DFT results

Calculations on monoclinic Ta$_{2}$W$_{2}$C$_{3}$Si(010) [C2/m] (slab thickness = 7.7 Å) with HSE12s yield an average DOS within approximately ±0.2 eV of the Fermi level of 0.312 states/eV per atom.
With PBEsol, we obtain for rhombohedral Mg$_{5}$Y [R32] an average DOS within approximately ±0.2 eV of the Fermi level of 0.669 states/eV per atom.
Calculations on hexagonal TaW$_{2}$MoN$_{4}$(11$\bar{2}$0) [P$\bar{6}$m2] (slab thickness = 7.1 Å) with PBEsol yield an average DOS within approximately ±0.2 eV of the Fermi level of 0.597 states/eV per atom.
With PBEsol, we obtain for orthorhombic Sn$_{2}$SbSe$_{4}$(100) [Fdd2] (slab thickness = 6.9 Å) an average DOS within approximately ±0.2 eV of the Fermi level of 0.422 states/eV per atom.
With HISS, we obtain for monoclinic Sc$_{2}$NO(001) [C2/c] (slab thickness = 8.9 Å) an average DOS within approximately ±0.2 eV of the Fermi level of 0.286 states/eV per atom.
Calculations on a (100) slab of Ir$_{4}$Al (slab thickness ca. 9 Å, Miller indices {310} referred to the underlying cubic lattice) with HSE06 yield an average DOS within approximately ±0.2 eV of the Fermi level of 0.513 states/eV per atom.
With v2-sregTM, we obtain for rhombohedral Ta$_{4}$Nb$_{3}$(0001) [R$\bar{3}$m] (slab thickness = 19.8 Å) an average DOS within approximately ±0.2 eV of the Fermi level of 1.293 states/eV per atom.
Calculations on hexagonal Mg$_{6}$In$_{2}$Ga(10$\bar{1}$0) [P$\bar{6}$2m] (slab thickness = 20.8 Å) with HSEsol+SOC (remark: doubtful: the k-mesh, or the interpolation on it, may be too coarse) yield an average DOS within approximately ±0.2 eV of the Fermi level of 0.255 states/eV per atom.
With PBEsol, we obtain for orthorhombic VNbO$_{4}$(100) [Cmm2] (slab thickness = 13.1 Å) an average DOS within approximately ±0.2 eV of the Fermi level of 0.450 states/eV per atom, a spin polarization ratio near the Fermi energy of 58.23 % and a maximum local spin moment of 1.337 μB.
With HSE06, we obtain for tetragonal IrCo [I4$_{1}$/amd] an average DOS within approximately ±0.2 eV of the Fermi level of 0.532 states/eV per atom, a spin polarization ratio near the Fermi energy of -7.48 % and a maximum local spin moment of 2.031 μB.
Calculations on orthorhombic Ti$_{2}$Ni$_{3}$(001) [Cmcm] (slab thickness = 4.3 Å) with HSE06 yield an average DOS within approximately ±0.2 eV of the Fermi level of 0.637 states/eV per atom.
Calculations on tetragonal TiMo$_{2}$Ga$_{2}$(100) [P4/mbm] (slab thickness = 16.7 Å) with HSE06 yield an average DOS within approximately ±0.2 eV of the Fermi level of 0.427 states/eV per atom.
With r2SCAN, we obtain for a (100) slab of HfZrMo (thickness ≈ 8 Å, Ti substituted for the outermost Zr) an average DOS within approximately ±0.2 eV of the Fermi level of 1.304 states/eV per atom.
Calculations on orthorhombic Ca$_{7}$Pd$_{2}$Au$_{2}$(010) [Imm2] (slab thickness = 22.9 Å) with HSE06 yield an average DOS within approximately ±0.2 eV of the Fermi level of 0.459 states/eV per atom.
Calculations on orthorhombic Nb$_{6}$Mo$_{5}$Ru(001) [Immm] (slab thickness = 13.5 Å) with r2SCAN+D3(BJ)-ATM yield an average DOS within approximately ±0.2 eV of the Fermi level of 0.690 states/eV per atom.
With HSE06, we obtain for tetragonal Ag$_{2}$Cu$_{5}$(001) [I4/mmm] (slab thickness = 11.9 Å) an average DOS within approximately ±0.2 eV of the Fermi level of 0.220 states/eV per atom.